Calculated properties

According to LDA, NiAl12 (Im-3) has a mean density of states in a window of roughly ±0.4 eV centred on EF of 0.391 states/eV per atom.
At the GGA-PBEsol level, Bi_{Ti} in Ti6N2O (P-31m) (16.7% Bi doping) shows a mean density of states in a window of roughly ±0.4 eV centred on EF of 0.529 states/eV per atom.
At the LDA level, Y_{Sc}^0 in Mg14YSc (P4/mmm) (64-atom simulation cell) shows a mean density of states in a window of roughly ±0.4 eV centred on EF of 0.458 states/eV per atom.
According to r2SCAN+D3(BJ)+SOC, Ga_{Mg}^0 in Sr3Mg2Au4Ga2 (P-3m1) (33-atom simulation cell) has a mean density of states in a window of roughly ±0.4 eV centred on EF of 0.508 states/eV per atom.
At the r²SCAN level, a neutral Mg vacancy in Mg4As3 (I-43d) (56-atom cell) shows a mean density of states in a window of roughly ±0.4 eV centred on EF of 0.517 states/eV per atom.
At the HSE level, Bi_{Si} in B2 iron monosilicide (1 out of 16) shows a mean density of states in a window of roughly ±0.4 eV centred on EF of 0.164 states/eV per atom.
According to HSE, Sc4Mn4PbSi3 (I4mm) has a mean density of states in a window of roughly ±0.4 eV centred on EF of 0.319 states/eV per atom, a spin polarisation near the Fermi level of -43.24 %, a highest spin magnetic moment among all atomic sites of 4.162 μ_B and an energy relative to the composition-weighted average of ScMnPb and ScMnSi in their P4/nmm forms of 39.60 meV atom⁻¹.
According to GGA-PBEsol, Ti_{Ta} in Ta4AlGe (P4/mcc) (1 out of 16) has a mean density of states in a window of roughly ±0.4 eV centred on EF of 0.610 states/eV per atom.